{"formula": "TiTa2S2Se4", "sg": "#156", "xc": "rev-vdW-DF2", "density of states within about 0.2 eV of the Fermi level [states/eV per atom]": 0.763}